| Compound | Symmetry | Method | Result |
|---|---|---|---|
| FeTiRuO6 | P-31c | r²SCAN+U | hydrostatic pressure coefficient of the energy gap -6.9 meV/GPa; computed hydrostatic deformation potential of the gap (dE_g/dlnV) 1.32 eV; slope of ln(magnetic moment) vs. ln(volume) 0.25; K 191 GPa |
| Ca2 Mn1 Sb2 | Cmc2_1 | r²SCAN+rVV10 | hydrostatic pressure coefficient of the energy gap -131 meV/GPa; computed hydrostatic deformation potential of the gap (dE_g/dlnV) 4.68 eV; computed direct band gap deformation potential ∂Eg,dir/∂ln V 3.91 eV; slope of ln(magnetic moment) vs. ln(volume) 0.14; K 35.6 GPa |
| Eu1 O8 Rb1 S2 | C2/c | DFT (r2SCAN) | hydrostatic pressure coefficient of the energy gap 20.9 meV/GPa; computed hydrostatic deformation potential of the gap (dE_g/dlnV) -0.66 eV; computed direct band gap deformation potential ∂Eg,dir/∂ln V -0.54 eV; slope of ln(magnetic moment) vs. ln(volume) 0.07; K 31.8 GPa |
| Li4RuH6 | R-3c | DFT (r2SCAN) | hydrostatic pressure coefficient of the energy gap 24.6 meV/GPa; computed hydrostatic deformation potential of the gap (dE_g/dlnV) -0.69 eV; computed direct band gap deformation potential ∂Eg,dir/∂ln V -0.69 eV; K 27.9 GPa |
| Bi1 Cr2 O6 Y1 | R3 | r²SCAN+U | hydrostatic pressure coefficient of the energy gap -29.6 meV/GPa; computed hydrostatic deformation potential of the gap (dE_g/dlnV) 4.33 eV; computed direct band gap deformation potential ∂Eg,dir/∂ln V 6.31 eV; slope of ln(magnetic moment) vs. ln(volume) 0.22; K 146 GPa |
| Mg(NO3)2·2H2O | P2_1/c | r²SCAN+rVV10 | hydrostatic pressure coefficient of the energy gap -0.3 meV/GPa; computed hydrostatic deformation potential of the gap (dE_g/dlnV) 0.01 eV; computed direct band gap deformation potential ∂Eg,dir/∂ln V 0.01 eV; K 26.7 GPa |
| Ga2 Hg1 S1 Se3 | P1 | r²SCAN+rVV10 | hydrostatic pressure coefficient of the energy gap 45.0 meV/GPa; computed hydrostatic deformation potential of the gap (dE_g/dlnV) -1.90 eV; computed direct band gap deformation potential ∂Eg,dir/∂ln V -1.90 eV; K 42.2 GPa |
| Hg1 Mg1 Se2 | Cm | r²SCAN+rVV10 | hydrostatic pressure coefficient of the energy gap 49.7 meV/GPa; computed hydrostatic deformation potential of the gap (dE_g/dlnV) -2.55 eV; computed direct band gap deformation potential ∂Eg,dir/∂ln V -2.55 eV; K 51.3 GPa |